According to PBEsol, Al3Lu in amorphous form (melt-quench model) (remark: a learned potential made the glass) has a density of 5.51 g/cm³ and a volume change from the Pm-3m crystal with as many atoms (uncertain by 0.5 points or more) of 6.6 %.

At the PBEsol level, interstitial N at the Σ3 (111)[1-10] symmetric tilt grain boundary in fluorite NiSi2 (0.88 nm² per solute atom) (remark: not checked against measurements) shows a Rice-Wang change in work of separation per solute atom, solute left in its as-cleaved position (negative if embrittling) of 0.09 eV.

According to RPBE//rev-vdW-DF2, the reaction CH3CH* → CH3C* + H* on Ni(111) has an activation energy (E_a) relative to the adsorbed reactant state of 0.18 eV.

According to r²SCAN, B migration by the vacancy mechanism in zinc-blende InP (F-43m) (path: the lowest for long-range travel, on In's site, paired with a vacancy of In, charge -3) (remark: this method missed its lab check) has a ΔV_m (> 0 if the migration barrier rises under compression) of 17.3 Å3, a minimum ∂E_m/∂ε_biax over orientations, (001) plane, tensile strain positive of -89 meV/%, a strain derivative of the migration barrier for biaxial strain in the (001) plane (tensile positive), maximum over orientations of -44 meV/%, a smallest signed change in migration barrier per unit tensile strain over all orientations, uniaxial stress along [110] of -71 meV/% and a maximum strain derivative of the migration barrier over orientations, uniaxial stress along [110] (tensile strain positive) of 20 meV/%.

According to HSE06, interstitial Ar in zinc-blende AlAs (F-43m) (with the pure elements as reservoirs) (remark: a lower state may be missing; not checked against measurements) has an E_form (E_F at midgap) of 4.68 eV, a favored charge state for the Fermi level at the gap center of 0.00 e and a formation energy (charge 0, Fermi level at VBM) of 4.68 eV.

According to r²SCAN, an O atom (bonded to 3 In; 3.75 Å from the defect) at interstitial H (charge +1; as a hydroxyl; nearest metals In at 2.6 Å, In at 2.6 Å, In at 2.6 Å, In at 3.1 Å and In at 3.5 Å) in amorphous-phase In2O3 (remark: not checked against measurements; a learned potential made the glass; without the cell's charged background, about 0.2 eV higher per unit of positive charge; with the core hole its sign may differ) has an initial-state O 1s binding energy relative to the average for oxygen in the defect-free film of 0.37 eV and an initial-state O 1s core-level binding energy shift relative to the same atom in the defect-free structure of 0.30 eV.

According to HSE06-D3(BJ)//r2SCAN+rVV10, the reaction N-H* + HfCp2Cl2 → N-Hf(C5H5)2Cl* + HCl (HfCp2Cl2 = dichlorobis(cyclopentadienyl)hafnium) on amorphous Si3N4 with 4.3 NH2 and 4.3 NH per nm² (1.16 nm² cell) (remark: r2SCAN+rVV10 missed its lab check on barriers; its edge-sharing tetrahedra may be unusually reactive; one patch of a glass that a learned potential made; the adsorbed and transition states count from slightly different forms of the surface; the slab has a lower form) has an activation barrier relative to the adsorbed state of 0.92 eV.

At the HSE06 on r2SCAN+rVV10 geometries level, HfO2:Ca (Pca2₁, 3.12% cation-site substitution, 1.56% of O sites vacant for charge balance) ((111)-oriented film at 0% epitaxial strain, biaxial, one Hf31CaO63 special quasirandom structure, uniform switching in which polar layers become spacers and vice versa) (remark: another path to the same state is lower) shows a calculated E_g (at the transition state) of 5.43 eV.

According to r2SCAN+rVV10, the 180° domain wall on (31-40) in wurtzite AlN (an IDB* with a kink every 3½ cells, whose step moves those kinks, at -3% biaxial strain across the polar axis) (remark: not checked against measurements) has a domain wall formation energy (DWE) of 327.6 mJ/m², a barrier to domain-wall propagation by one step, whole wall moving together of 202.0 mJ/m², a field for barrierless sideways motion of the domain wall as a whole at T = 0 K of 35 MV/cm and a difference in polarization between the domains on either side of the wall of 299.5 μC/cm².

According to harmonic transition-state theory on RPBE//rev-vdW-DF2, the dissociation step *P(CH3)3 → *P(CH3)2 + *CH3 on the (111) facet of Cu has a base-10 logarithm of the forward reaction rate constant in s⁻¹ at 200 °C of -6.2, a base-10 logarithm of the forward reaction rate constant in s⁻¹ at 300 °C of -2.9, a base-10 logarithm of the forward reaction rate constant in s⁻¹ at 400 °C of -0.5, a log₁₀(k_−1/s⁻¹), reverse step, per site with θ = 1 for each reacting adsorbate, T = 300 °C of 4.9 and a log₁₀ of the surface reaction probability per collision from the gas phase at 300 °C of -15.7.

At the HSE06 level, Si on P's site in zinc-blende AlP (F-43m) (charge -1) shows a direction-independent on-site spring constant k of silicon of 13.5 eV/Å².

According to HSE06 on r2SCAN geometries (VASP), Si on As's site at the intrinsic stacking fault on (111) in GaAs (F-43m) (charge -1) (remark: not checked against measurements; uncertain by about 0.005 eV from the potential step across the fault) has a dopant segregation energy at the site closest to the fault plane, taken from the side of the polar fault with the lower dopant energy, negative values meaning segregation is favored of 0.020 eV and a dopant segregation energy at the most favorable site near the fault, taken from the side of the polar fault with the lower dopant energy, negative values meaning segregation is favored of 0.004 eV.

According to PBEsol (partly with r2SCAN force constants) + T-matrix and Boltzmann transport, a La atom occupying a Ga lattice site (La_Ga) in indium gallium zinc oxide (ZnInGaO4) (R3m) (modeled as ordered, uncharged defects at 1E20/cm³) (remark: the same calculation in r2SCAN missed its lab check; the real, disordered material conducts heat much less well) has a κ_L (⊥ c, 300 K) of 18.8 W m-1 K-1 and a κ_ph(300 K) along c of 15.0 W m-1 K-1.

According to r2SCAN+rVV10, imidazole adsorbed on Mo(110), with half a layer of O in threefold hollows (2×1) (molecular adsorption, coverage 0.89 nm⁻²) (remark: at best metastable, as a reacted form is lower in r2SCAN+rVV10) has a net Bader charge of the adsorbate of 0.08 e and an adsorption-induced work function change of -1.68 eV.

According to RPBE, Rh self-diffusion in bulk fcc Rh (remark: the same calculation in r2SCAN missed its lab check) has an activation energy of diffusion, E_a, with any defect formation energy included of 3.44 eV.

At the CCSD(T)//ωB97X-D3(BJ) level, gaseous NH2Br (name: bromoamine) (remark: not checked against measurements) shows an adiabatic IP of 9.42 eV, an EA (adiabatic, anion made up of loosely associated fragments) of 1.55 eV and an E(neutral) − E(anion) at the optimised anion geometry (weakly bound fragments) of 3.70 eV.

At the r2SCAN with HSE06 band edges level, a Si atom occupying an O lattice site (Si_O) in rutile (titania) (remark: such peaks were too low in GaN) shows a PL band maximum ħω_max for radiative capture of a VBM hole in charge state +3 of 2.61 eV.

According to HSE06 (relaxed in HSE06), hydrogen interstitial defect in a-In-Zn-O, In/Zn = 2/1 (electron chemical potential at the CBM, ½H2 as the reservoir) (remark: a learned potential made the glass; not checked against measurements) has a σ(E_f) at the most stable site across samples, q = +1 of 0.20 eV and an inter-sample SD of ΔE_f at the energetically preferred site in the -1 charge state (only the hydride included in the -1 state) of 0.21 eV.

According to r2SCAN with half a core hole, an O atom (neighbours In at 2.11 Å (which has 6 O), In at 2.12 Å (6 O), In at 2.14 Å (5 O), In at 2.32 Å (6 O); 3.54 Å from the defect) at an O vacancy (charge +2; the missing O was bonded to 3 In; nearest metals In at 1.9 Å, In at 2.2 Å, In at 2.6 Å, In at 3.5 Å and In at 3.7 Å) in amorphous In-Ga-Zn-O (In:Ga:Zn = 10:1:1) (broadened by 1 eV, energy scale aligned to the experimental peak of ZnO) (remark: such values missed their lab check; a learned potential made the glass; the structure isn't a minimum in HSE06; includes a lasting rearrangement of the glass) has an O K-edge absorption onset at a cross section of 0.25 Mb of 531.60 eV, a centroid energy of the O K-edge absorption spectrum between 528 and 548 eV of 538.58 eV, an O K-edge NEXAFS peak position (1st of 2) of 533.7 eV and a hν at the 2nd of 2 O K-edge absorption maxima of 539.0 eV.

At the CCSD(T)//ωB97X-D3(BJ) level, the vapor-phase elimination of atomic O from SbO2Cl to give SbOCl (remark: not checked against measurements) shows a bond dissociation energy D_0 of 2.29 eV.

At the r2SCAN+rVV10 level, the reaction MoCp2H2 → C10H11Mo* + H* (by C-H scission; MoCp2H2 = bis(cyclopentadienyl)dihydridomolybdenum) at a full inhibitor layer of bis(dimethylamino)dimethylsilane (bound by SiMe2(NMe2)2 → SiC4H12N* + C2H6N*; 1.3 per nm²) on bare tungsten(110) (in-plane cell area 1.48 nm²) (remark: an unconfirmed saddle; other bonds change too; the inhibitors move aside, over an unknown barrier) shows a QTAIM charge of the reacting C atom at the transition state of -0.28 e and a QTAIM charge of the reacting H atom at the transition state of 0.01 e.

According to r²SCAN, polar orthorhombic (space group No. 29) Hf0.5Zr0.5O2 with Ca on 3.12% of cation sites, compensating V_O on 1.56% and uncompensated V_O on 1.56% of O sites (mechanically free, single SQS configuration Zr16Hf15CaO62, uniform polarization flip, spacer layers turn polar and polar layers turn into spacers) (remark: not checked against measurements) has a switching barrier E_b of 51.5 meV per formula unit, a relative energy of the reversed state (initial state = 0, dopants not redistributed) of 21.3 meV per formula unit and a P_s = ΔP/2 along the c axis of 46.7 μC/cm².

At the r²SCAN level, Zr2Be17 (R-3m) (DFT-r2SCAN optimised crystal structure) shows a ballistic-limit conductance per cross-sectional area, current crossing the (0001) plane of 0.417 ×10¹⁵ S/m², a ballistic-limit conductance per cross-sectional area, current crossing the (10-10) plane of 0.409 ×10¹⁵ S/m², a ballistic-limit conductance per cross-sectional area, current crossing the (11-20) plane of 0.399 ×10¹⁵ S/m² and a ballistic-limit conductance per cross-sectional area, current crossing the (10-11) plane of 0.410 ×10¹⁵ S/m².

According to r2SCAN+rVV10, tricarbonyl(2,3-dimethylbutadiene)ruthenium adsorbed on a full inhibitor layer of acetylacetone (enol) (bound by Hacac → C5H7O2* + ½ H2; 3.4 per nm²) on bare TiN(100) (1.78 nm² cell) (remark: its electronic state is in doubt) has a minimum O(molecule)–H(inhibitor) distance of 2.58 Å, a height of the precursor Ru atom above the topmost heavy atom of the undisturbed layer of 3.7 Å and a net Bader charge on the adsorbed molecule of -0.01 e.